Formula, Symmetry, Functional, Magnetic moment [μB/atom]
orthorhombic Ba2BiF, Cmcm, r²SCAN, 0.0
LiPtIn2, Cmcm, r²SCAN, 0.0
orthorhombic LuFeB4, Cmmm, r²SCAN, 0.2
cubic Li2ScAl, Fm-3m, PBE, 0.0
monoclinic AlICl6, P2_1, r2SCAN+rVV10, 0.0
Na2VO2, P-3m1, r²SCAN, 0.0
tetragonal BaCrF4, I4/mcm, PBE, 0.0
HfVAl, Cm, r²SCAN, 0.1